Within r2SCAN+rVV10, BiMn (102) (P4/nmm) (remark: perhaps lowered by a distortion) is found to have a specific surface energy of 0.27 J/m2.
Within r²SCAN, the (321) surface of LuNi7O12 (Im-3) is found to have a specific surface energy of 1.55 J/m2.
Within r2SCAN+rVV10, VCr2Te3 (21-30) (P63/mcm) is found to have a specific surface energy of 0.77 J/m2.
Ir2TiBa4O12 (10-12) (P63mc) was studied in r²SCAN (remark: may be polar), where its specific surface energy equals 0.80 J/m2.
ZnCo (210) (Pnma) was studied in PBEsol, where its specific surface energy equals 1.80 J/m2.
Within r²SCAN, CoMn (010) (Imma) is found to have a specific surface energy of 2.22 J/m2.
CoMn14Ge (210) (Pm-3m) was studied in r²SCAN, where its specific surface energy equals 1.61 J/m2.
Within r²SCAN, Pt12BF4PO44S10 (101) (P2) (remark: may be polar) is found to have a specific surface energy of 0.89 J/m2.
The (10-11) surface of CsZr3F13 (R-3m) was studied in r2SCAN+rVV10, where its specific surface energy equals 0.37 J/m2.
CoSe2 (210) (Pbca) was studied in r²SCAN, where its specific surface energy equals 0.60 J/m2.
Cs4CNBr3 (31-42) (R3m) was studied in r²SCAN, where its specific surface energy equals 0.15 J/m2.
Within r2SCAN+rVV10, IrTh3H4O4 (001) (P4/mbm) (remark: perhaps lowered by a distortion) is found to have a specific surface energy of 1.09 J/m2.
Within r²SCAN, GeSe2S (10-11) (P3221) is found to have a specific surface energy of 0.26 J/m2.
The (110) surface of Sn(PO4)Cl (C2/c) was studied in r²SCAN, where its specific surface energy equals 0.59 J/m2.
Within r²SCAN, TcO2 (101) (P42/mnm) is found to have a specific surface energy of 1.77 J/m2.
ReTiPb2O6 (31-1) (C2/m) was studied in r²SCAN, where its specific surface energy equals 0.98 J/m2.